Within r²SCAN on r²SCAN+rVV10 geometries, a surface O atom (bonded to H and 3 Hf; donating an H bond to Cl; 1.2 Å below the adsorbate-free surface's top heavy atom) beside reacted WCl6 (split into Cl5W (on Hf and O) and Cl (on Hf)) on monoclinic HfO2(-111) hydroxylated to 2.3 bridged and 2.3 terminal OH groups/nm² (adsorption density 0.76 nm⁻²) (remark: other products may be lower) is found to have a ground-state QTAIM charge of O of -1.36 e and a Bader charge of O with the core hole (hole charge included) of -0.89 e.